Simulation summary

compound & method & remark & result \\
\hline
amorphous Zn-Ge-W-Ga-O (cation ratio Zn:Ge:W:Ga = 42:29:20:9) & r²SCAN+rVV10 & a learned potential made the glass & harmonic heat capacity at 100 K 0.197 J g⁻¹ K⁻¹; harmonic heat capacity at 150 K 0.279 J g⁻¹ K⁻¹; harmonic heat capacity at 200 K 0.341 J g⁻¹ K⁻¹; harmonic heat capacity at 250 K 0.388 J g⁻¹ K⁻¹; harmonic heat capacity at 300 K 0.424 J g⁻¹ K⁻¹; harmonic heat capacity at 400 K 0.473 J g⁻¹ K⁻¹ \\
amorphous Se-Ge-Ga (25 at.% Ge and 5 at.% Ga, balance Se) & r²SCAN+rVV10 & a learned potential made the glass & harmonic heat capacity at 500 K 0.317 J g⁻¹ K⁻¹; harmonic heat capacity at 600 K 0.319 J g⁻¹ K⁻¹ \\
amorphous SiAlO$_x$N$_y$ (Si:Al = 93:7, O:N = 52:48) & r²SCAN+rVV10 & a learned potential made the glass & harmonic heat capacity at 100 K 0.204 J g⁻¹ K⁻¹; harmonic heat capacity at 150 K 0.357 J g⁻¹ K⁻¹; harmonic heat capacity at 200 K 0.494 J g⁻¹ K⁻¹; harmonic heat capacity at 250 K 0.612 J g⁻¹ K⁻¹; harmonic heat capacity at 300 K 0.712 J g⁻¹ K⁻¹; harmonic heat capacity at 400 K 0.864 J g⁻¹ K⁻¹ \\
amorphous Si$_{30.2}$Y$_{7.1}$B$_{2}$O$_{34.7}$N$_{26.1}$ & r²SCAN+rVV10 & a learned potential made the glass & harmonic heat capacity at 100 K 0.203 J g⁻¹ K⁻¹; harmonic heat capacity at 150 K 0.333 J g⁻¹ K⁻¹; harmonic heat capacity at 200 K 0.445 J g⁻¹ K⁻¹; harmonic heat capacity at 250 K 0.540 J g⁻¹ K⁻¹; harmonic heat capacity at 300 K 0.620 J g⁻¹ K⁻¹; harmonic heat capacity at 400 K 0.739 J g⁻¹ K⁻¹ \\
amorphous Al-Zr-Hf-O (cation ratio Al:Zr:Hf = 56:26:18) & r²SCAN+rVV10 & a learned potential made the glass & harmonic heat capacity at 500 K 0.594 J g⁻¹ K⁻¹; harmonic heat capacity at 600 K 0.620 J g⁻¹ K⁻¹ \\
amorphous Se-Sb-Ge (26 at.% Sb and 18 at.% Ge, balance Se) & r²SCAN+rVV10 & a learned potential made the glass & harmonic heat capacity at 500 K 0.276 J g⁻¹ K⁻¹; harmonic heat capacity at 600 K 0.277 J g⁻¹ K⁻¹ \\
amorphous Mo-Ni-Nb (32 at.% Ni and 12 at.% Nb, balance Mo) & r2SCAN meta-GGA & a learned potential made the glass & harmonic heat capacity at 500 K 0.291 J g⁻¹ K⁻¹; harmonic heat capacity at 600 K 0.293 J g⁻¹ K⁻¹ \\
amorphous Si-K-B-Na-O (cation ratio Si:K:B:Na = 50:30:13:7) & r²SCAN+rVV10 & a learned potential made the glass; the cells have voids & harmonic heat capacity at 500 K 0.950 J g⁻¹ K⁻¹; harmonic heat capacity at 600 K 1.00 J g⁻¹ K⁻¹ \\
amorphous Co-B-Zr (22 at.% B and 13 at.% Zr, balance Co) & r2SCAN meta-GGA & a learned potential made the glass & harmonic heat capacity at 100 K 0.218 J g⁻¹ K⁻¹; harmonic heat capacity at 150 K 0.303 J g⁻¹ K⁻¹; harmonic heat capacity at 200 K 0.354 J g⁻¹ K⁻¹; harmonic heat capacity at 250 K 0.387 J g⁻¹ K⁻¹; harmonic heat capacity at 300 K 0.408 J g⁻¹ K⁻¹; harmonic heat capacity at 400 K 0.434 J g⁻¹ K⁻¹ \\
amorphous Se-Sb-Te-Ge (29 at.% Sb, 10 at.% Te and 8 at.% Ge, balance Se) & r²SCAN+rVV10 & a learned potential made the glass & harmonic heat capacity at 100 K 0.197 J g⁻¹ K⁻¹; harmonic heat capacity at 150 K 0.226 J g⁻¹ K⁻¹; harmonic heat capacity at 200 K 0.240 J g⁻¹ K⁻¹; harmonic heat capacity at 250 K 0.247 J g⁻¹ K⁻¹; harmonic heat capacity at 300 K 0.251 J g⁻¹ K⁻¹; harmonic heat capacity at 400 K 0.255 J g⁻¹ K⁻¹ \\
amorphous IGZO (Zn:In:Ga = 46:32:22) & r²SCAN+rVV10 & a learned potential made the glass & harmonic heat capacity at 500 K 0.503 J g⁻¹ K⁻¹; harmonic heat capacity at 600 K 0.517 J g⁻¹ K⁻¹ \\
amorphous Ga13Te69Se18 & r²SCAN+rVV10 & a learned potential made the glass & harmonic heat capacity at 500 K 0.222 J g⁻¹ K⁻¹; harmonic heat capacity at 600 K 0.222 J g⁻¹ K⁻¹ \\
amorphous Ge-Te-Sn-Se (35 at.% Te, 15 at.% Sn and 15 at.% Se, balance Ge) & r²SCAN+rVV10 & a learned potential made the glass & harmonic heat capacity at 500 K 0.247 J g⁻¹ K⁻¹; harmonic heat capacity at 600 K 0.248 J g⁻¹ K⁻¹ \\
amorphous Ni-P-Ta-W (23 at.% P, 17 at.% Ta and 5 at.% W, balance Ni) & r2SCAN meta-GGA & a learned potential made the glass & harmonic heat capacity at 100 K 0.171 J g⁻¹ K⁻¹; harmonic heat capacity at 150 K 0.226 J g⁻¹ K⁻¹; harmonic heat capacity at 200 K 0.257 J g⁻¹ K⁻¹; harmonic heat capacity at 250 K 0.274 J g⁻¹ K⁻¹; harmonic heat capacity at 300 K 0.285 J g⁻¹ K⁻¹; harmonic heat capacity at 400 K 0.297 J g⁻¹ K⁻¹ \\
amorphous Sn79Zn21 oxide & r²SCAN+rVV10 & a learned potential made the glass & harmonic heat capacity at 100 K 0.166 J g⁻¹ K⁻¹; harmonic heat capacity at 150 K 0.246 J g⁻¹ K⁻¹; harmonic heat capacity at 200 K 0.308 J g⁻¹ K⁻¹; harmonic heat capacity at 250 K 0.355 J g⁻¹ K⁻¹; harmonic heat capacity at 300 K 0.389 J g⁻¹ K⁻¹; harmonic heat capacity at 400 K 0.432 J g⁻¹ K⁻¹ \\
amorphous Hf58La21Ti21 oxide & r²SCAN+rVV10 & a learned potential made the glass & harmonic heat capacity at 100 K 0.137 J g⁻¹ K⁻¹; harmonic heat capacity at 150 K 0.203 J g⁻¹ K⁻¹; harmonic heat capacity at 200 K 0.254 J g⁻¹ K⁻¹; harmonic heat capacity at 250 K 0.292 J g⁻¹ K⁻¹; harmonic heat capacity at 300 K 0.320 J g⁻¹ K⁻¹; harmonic heat capacity at 400 K 0.354 J g⁻¹ K⁻¹ \\
amorphous Zn55In37Sn8 oxide & r²SCAN+rVV10 & a learned potential made the glass & harmonic heat capacity at 500 K 0.478 J g⁻¹ K⁻¹; harmonic heat capacity at 600 K 0.491 J g⁻¹ K⁻¹ \\
amorphous Se-As-Si (27 at.% As and 23 at.% Si, balance Se) & r²SCAN+rVV10 & a learned potential made the glass & harmonic heat capacity at 100 K 0.222 J g⁻¹ K⁻¹; harmonic heat capacity at 150 K 0.276 J g⁻¹ K⁻¹; harmonic heat capacity at 200 K 0.309 J g⁻¹ K⁻¹; harmonic heat capacity at 250 K 0.329 J g⁻¹ K⁻¹; harmonic heat capacity at 300 K 0.342 J g⁻¹ K⁻¹; harmonic heat capacity at 400 K 0.356 J g⁻¹ K⁻¹ \\
amorphous (Si$_{0.89}$Ge$_{0.11}$)O$_{2}$ & r²SCAN+rVV10 & a learned potential made the glass & harmonic heat capacity at 500 K 0.905 J g⁻¹ K⁻¹; harmonic heat capacity at 600 K 0.965 J g⁻¹ K⁻¹ \\
amorphous B$_{20.3}$Si$_{19.5}$O$_{42.2}$N$_{18.1}$ & r²SCAN+rVV10 & a learned potential made the glass & harmonic heat capacity at 500 K 1.08 J g⁻¹ K⁻¹; harmonic heat capacity at 600 K 1.17 J g⁻¹ K⁻¹ \\
amorphous ZTO (Sn:Zn = 62:38) & r²SCAN+rVV10 & a learned potential made the glass & harmonic heat capacity at 100 K 0.177 J g⁻¹ K⁻¹; harmonic heat capacity at 150 K 0.259 J g⁻¹ K⁻¹; harmonic heat capacity at 200 K 0.323 J g⁻¹ K⁻¹; harmonic heat capacity at 250 K 0.370 J g⁻¹ K⁻¹; harmonic heat capacity at 300 K 0.404 J g⁻¹ K⁻¹; harmonic heat capacity at 400 K 0.448 J g⁻¹ K⁻¹ \\
amorphous Zn62In17Ge15Ga6 oxide & r²SCAN+rVV10 & a learned potential made the glass & harmonic heat capacity at 100 K 0.217 J g⁻¹ K⁻¹; harmonic heat capacity at 150 K 0.308 J g⁻¹ K⁻¹; harmonic heat capacity at 200 K 0.376 J g⁻¹ K⁻¹; harmonic heat capacity at 250 K 0.427 J g⁻¹ K⁻¹; harmonic heat capacity at 300 K 0.463 J g⁻¹ K⁻¹; harmonic heat capacity at 400 K 0.510 J g⁻¹ K⁻¹ \\
amorphous (Hf$_{0.85}$Ti$_{0.15}$)O$_{2}$ & r²SCAN+rVV10 & a learned potential made the glass & harmonic heat capacity at 500 K 0.349 J g⁻¹ K⁻¹; harmonic heat capacity at 600 K 0.361 J g⁻¹ K⁻¹ \\
amorphous Si$_{3}$N$_{2}$OH$_{4}$ (2.102 g/cm3) & r²SCAN+rVV10 & a learned potential made the glass & harmonic heat capacity at 100 K 0.280 J g⁻¹ K⁻¹; harmonic heat capacity at 150 K 0.443 J g⁻¹ K⁻¹; harmonic heat capacity at 200 K 0.597 J g⁻¹ K⁻¹; harmonic heat capacity at 250 K 0.744 J g⁻¹ K⁻¹; harmonic heat capacity at 300 K 0.876 J g⁻¹ K⁻¹; harmonic heat capacity at 400 K 1.09 J g⁻¹ K⁻¹ \\